First-principles data

At the TASK level, interstitial C near the interface of SiO2 on the polar faces of 4H-SiC (2.2 Å into the amorphous SiO2 from interface 2, the C face, (000-1), of 4H-SiC against SiO2, bonded to 2 O + 1 Si at charge +2, bonded to 1 O + 2 Si at charge -2) (remark: one site in one model; includes a wider rearrangement of the stack; the same calculation in HSE06 missed its lab check) shows an effective correlation energy U (negative for negative-U behavior), charge state +1 of 0.58 eV, an effective correlation energy U (negative for negative-U behavior), charge state 0 of 2.65 eV and an effective correlation energy U (negative for negative-U behavior), charge state -1 of 0.59 eV.
At the DD-PBE0 level, interstitial O in amorphous InGaZnO4 (cooled at 270 K/ps) (at a site where it rests at charge 0 as a peroxide ion, with O bonded to In at 2.18 Å, In at 2.21 Å, and O bonded to In at 2.11 Å) (remark: a learned potential made the glass; not checked against measurements, and a related check on crystals missed; a single hole may be bound too weakly; one site in one model) shows a correlation energy U of -1.24 eV.
At the DFT-HSE06 level, a Si_3≡Si• defect near the interface of the HfO2/SiO2/Si(001) stack (depth 0.6 Å in the Si, upper (001) face against SiO2, interface 1) (remark: one site in one model; this method failed its lab check) shows an effective correlation energy U (negative for negative-U behavior), charge state 0 of 0.83 eV.
According to HSE06 (relaxed in HSE06), a defect of charge +2 consisting of holes self-trapped as a peroxide in an amorphous oxide of indium, gallium and zinc in the atomic ratio 5:1:6 (in a few-Å radius around a VBM O site, initial first shell: 3 Zn at 1.96, 1.98, 2.00 Å and 1 In at 2.15 Å) (remark: a learned potential made the glass; not checked against measurements, and a related check on crystals missed; one site in one model; includes a lasting rearrangement of the glass; a lower form of another sort isn't counted) has a correlation energy U of -1.02 eV.